DFT results

Crystal & Case & Functional & Remark & Segregation energy relative to the equivalent site in bulk Al$_3$Sc (negative if bound), most stable site [eV] \\
\hline
substitutional Ti on the Al sublattice at the Σ11 (113)[1$\bar{1}$0] symmetric tilt boundary in L12 Al$_3$Sc & 0.9 solute atoms per nm² & PBEsol & not checked against measurements & -0.22 \\